Computed values

Calculations on [Ge(C2H3O2)2(OH)3]⁻(aq) (trigonal bipyramidal, singlet, ligand bound by 2 carboxyl O; ligand, in any protonation state: acetate) with ωB97M-V/SMD//B3LYP-D4 with no outer waters yield a minimum WBI of the Ge–O bonds to the ligand's carboxyl donor atoms of 0.41, a largest germanium–carboxyl oxygen Wiberg bond order of 0.49, a lowest Wiberg index between germanium and a hydroxo ligand of 0.73 and a max. WBI(Ge–OH) of 0.77.